substitutional P (Ni site) at the (111) twin boundary of NiSi in the MnP structure (0.88 solute atoms/nm²) was studied in PBEsol (remark: not checked against measurements), where its most-stable-site segregation energy, bulk NiSi same-site reference, negative when bound equals -1.35 eV.